[PBEsol] cubic iridium in Fm-3m, random distribution of W on the Ir sublattice, 12.0 per 100 lattice sites: shortest distance from W to the nearest W = 2.69 Å, shortest distance from W to the nearest Ir = 2.62 Å, shortest distance from Ir to the nearest Ir = 2.65 Å